Computed values

## trigonal Ba₂Nb₃O₉ (barium niobium oxide) in P-3m1
r²SCAN results
bulk modulus K: 196 GPa

## tetragonal ZnGa₂SiAs₄ in I-42m
r²SCAN results
bulk modulus K: 75 GPa